Calculated properties

the gas-phase dissociation Si(NMe2)(OMe)3⁺ → Si(NMe2)(OMe)2⁺ + OCH3 was studied in ωB97M-V//ωB97X-D3(BJ) (remark: not checked against measurements), where its ΔE_diss(0 K) equals 3.11 eV.
Within ωB97M-V//ωB97X-D3(BJ), the gas-phase dissociation AlCl3(SMe2)⁺ (in loosely held pieces) → AlCl3 + Me2S⁺ (remark: not checked against measurements) is found to have a ΔE_diss(0 K) of 0.37 eV.